Calculated properties

## silica (P4<sub>2</sub>/mnm, tetragonal), (100) surface plane, rutile structure, 16.7 Å thick slab, O-terminated on both sides, relaxed in a (1×1) surface cell, cleaved between atomic planes 0.47 Å apart
r²SCAN results
remark: may be a surface state
binding energy of the highest occupied state relative to the vacuum level: 8.90 eV

## boron arsenide (F-43m, cubic), (110) surface plane, 18.6 Å thick slab, relaxed (1×1) surface cell, cleaved between planes 1.69 Å apart, both surfaces terminated by B and As
r²SCAN results
remark: may be a surface state
binding energy of the highest occupied state relative to the vacuum level: 5.24 eV